Crystal & System & Theory & Remark & Result \\
\hline
otherwise hydrogen-terminated Si(110) surface & band of the wag of SiH2 bonded to Cl and Si (one mode per cell) at the reacting site before the step SiH2Cl* → SiH* + HCl(g) (at two bonded surface atoms (Si-SiH2Cl and Si-H)), slab model with a cell area of 1.3 nm² & PBEsol & not checked against measurements; rough, from few k-points & infrared band strength per cell, summed over the two in-plane axes 35 km/mol \\
SiO$_{2}$(101) (α-cristobalite, 4.9 single silanols/nm²) & band of the O-H stretch of OH bonded to Hf (the highest in wavenumber of 3 such; one mode per cell) at the reacting site before the step Hf-O-H* + ZrCl4 → Hf-O-ZrCl3* + HCl (earlier: HfCl4 binds at O-H and loses Cl as HCl, then H2O replaces the grafted group's Cl with OH, releasing HCl (three times)), slab model with a cell area of 1.6 nm² & r²SCAN+rVV10 & not checked against measurements & IR band intensity per simulation cell (electric field along the surface normal) 100 km/mol \\
amorphous Si3N4 with 4.3 NH2 and 4.3 NH per nm² & band of the bend of NH bonded to two Si (the highest in wavenumber of 3 such; one mode per cell), 1.2 nm² cell & r²SCAN+rVV10 & not checked against measurements; one small patch, and a learned potential made the glass & IR band intensity per simulation cell (electric field along the surface normal) 2.5 km/mol \\
amorphous Al$_{2}$O$_{3}$ surface with 7.2 OH groups per nm² & band of the symmetric Si-C stretch of CH3 bonded to Si (mixed with the motion of the slab's own bonds; rock of CH3 bonded to Si; one mode per cell) at the reacting site after the step O-H* + SiMe3(NMe2) → O-SiMe3* + HNMe2, slab model with a cell area of 1.1 nm² & rev-vdW-DF2 & not checked against measurements; one small patch, and a learned potential made the glass; the product may have lower forms & IR band intensity per simulation cell (electric field along the surface normal) 4.9 km/mol \\
hydroxylated monoclinic HfO2(-111), with 2.3 terminal OH and 2.3 bridging OH per nm² & band of the antisymmetric Hf-O stretch of O bonded to two Hf (mixed with the skeletal bend at Hf bonded to seven O; one mode per cell) at the reacting site before the step (O)2HfCl2* + H2O → (O)2HfCl(OH)* + HCl (earlier: HfCl4 binds at O-H and loses Cl as HCl, then the grafted group loses Cl as HCl to another O-H), 1.3 nm² cell & rev-vdW-DF2 & not checked against measurements & IR band intensity per simulation cell (electric field along the surface normal) 140 km/mol \\
otherwise hydrogen-terminated Ge(110) surface & band of the Ge-H stretch of GeH bonded to three Ge (one mode per cell) at the reacting site before the step GeH4(g) → GeH3* + H* (at two bonded surface atoms (bare Ge and bare Ge)), slab model with a cell area of 1.4 nm² & rev-vdW-DF2 & not checked against measurements & IR band intensity per simulation cell (electric field along the surface normal) 14 km/mol \\
bare Ru(0001) & band of the C-C stretch of CH bonded to two C and Ru (mixed with the bend of CH bonded to two C and Ru; the 4th highest in wavenumber of 4 such; one mode per cell) at the reacting site after the step aniline → NHPh* + H* (aniline dissociates at a bond to H), 1.0 nm² cell & rev-vdW-DF2 & not checked against measurements; the product may have lower forms & IR band intensity per simulation cell (electric field along the surface normal) 1.1 km/mol \\
bare W(110) & band of the in-plane vibration of H bonded to three W (mixed with the up-and-down vibration of H bonded to three W; the higher in wavenumber of 2 such; one mode per cell) at the reacting site before the step Cl* + H* → HCl (earlier: HCl dissociates at a bond to H), 1.1 nm² cell & PBEsol & not checked against measurements & IR band intensity per simulation cell (electric field along the surface normal) 0.1 km/mol \\